{"compound": "LiCu2I3", "space_group": "Imm2, #44", "system": "gap: HSE06, wavelength: 589, thickness: 500", "method": "PBE with spin-orbit coupling, by independent particles and with the shift to HSE06's gap, at long wavelengths", "long-wave refractive index by independent particles with spin-orbit coupling": 2.15, "long-wave birefringence by independent particles with spin-orbit coupling": 0.023}
{"compound": "In2ZrI6", "space_group": "P2_1/c, #14", "system": "gap: HSE06, wavelength: 589, thickness: 500", "method": "PBE with spin-orbit coupling, by independent particles and with the shift to HSE06's gap, at long wavelengths", "long-wave refractive index by independent particles with spin-orbit coupling": 2.69, "long-wave birefringence by independent particles with spin-orbit coupling": 0.067}
{"compound": "Li5Pb2Cl13", "space_group": "P-1, #2", "system": "gap: HSE06, wavelength: 589, thickness: 500", "method": "r²SCAN with spin-orbit coupling, by independent particles and with the shift to HSE06's gap, at long wavelengths", "long-wave refractive index by independent particles with spin-orbit coupling": 1.94, "long-wave birefringence by independent particles with spin-orbit coupling": 0.056}